{"compound": "Be₄BN₂", "space_group": "P-3m1", "method": "DFT-r2SCAN", "density [g/cm³]": 2.56, "energy above competing phases [meV/atom]": 221, "cohesive energy [eV/atom]": 5.10, "states at Fermi level [per eV per atom]": 0.07}
{"compound": "Hf₂Te₃", "space_group": "R-3", "method": "r²SCAN+rVV10", "calculated band gap [eV]": 0.0}
{"compound": "Y₅N₃F₄", "space_group": "I4/mmm", "method": "r²SCAN+D4, from the optical spectrum", "plasma energy of the free electrons [eV]": 3.68}
{"compound": "K₂RuSn₄", "space_group": "I4/mcm", "method": "DFT-r2SCAN", "remark": "the magnetic order is undecided", "net magnetic moment [μB per atom]": 0.1}